{"formula": "monoclinic hafnia", "case": "P_O center, at the O site with 3 Hf neighbors (average distance 2.08 Å), spin moment 1 μB in the +6 charge state and 0 μB in the +5 charge state, with the +5 charge state in a metastable structure", "xc": "r²SCAN", "remark": "it has rearranged away from the named sites; one charge is never the lowest (negative U); an unsure charge correction; from an extrapolated curve; such values missed their lab check", "lattice relaxation energy in charge state +6, starting from the relaxed structure of charge state +5 [eV]": 1.87}
{"formula": "β-silicon nitride", "sg": "P6_3/m", "case": "(P_Si–H_i) defect complex, total spin moment of 0 μB in the +2 charge state and 1 μB in the +1 charge state, with a metastable structure in the +1 charge state", "xc": "DD-r2SCAN", "remark": "one charge is never the lowest (negative U); the pair isn't bound at some charges; such values missed their lab check", "lattice relaxation energy in charge state +2, starting from the relaxed structure of charge state +1 [eV]": 2.05, "dimensionless Huang–Rhys coupling constant S for the defect relaxing in charge state +2 from its charge +1 geometry": 32, "1D effective phonon energy ħΩ, charge +2, +2/+1 CCD [meV]": 60, "lattice relaxation energy in charge state +1, starting from the relaxed structure of charge state +2 [eV]": 1.16, "dimensionless Huang–Rhys coupling constant S for the defect relaxing in charge state +1 from its charge +2 geometry": 19, "1D effective phonon energy ħΩ, charge +1, +2/+1 CCD [meV]": 54}
{"formula": "silicon", "case": "Mo_i center, net spin moment: 1 μB for charge +1, 0 μB for charge 0", "xc": "r²SCAN", "remark": "such values missed their lab check", "lattice relaxation energy in charge state +1, starting from the relaxed structure of charge state 0 [eV]": 0.06, "dimensionless Huang–Rhys coupling constant S for the defect relaxing in charge state +1 from its charge 0 geometry": 2.4, "1D effective phonon energy ħΩ, charge +1, +1/0 CCD [meV]": 25, "lattice relaxation energy in charge state 0, starting from the relaxed structure of charge state +1 [eV]": 0.07, "dimensionless Huang–Rhys coupling constant S for the defect relaxing in charge state 0 from its charge +1 geometry": 2.5, "1D effective phonon energy ħΩ, charge 0, +1/0 CCD [meV]": 27}
{"formula": "AlAs4In3", "sg": "P-43m", "case": "Ru_i center, chemically ordered alloy", "xc": "HSE", "remark": "a lower state may be missing; unreliable, as a larger cell changes the relaxation energy greatly; this method missed its lab check on levels", "dFC (hole capture, initial charge state 0) [eV]": 0.17, "mean phonon energy of the q → q + 1 hole-capture transition with q = 0 [meV]": 23}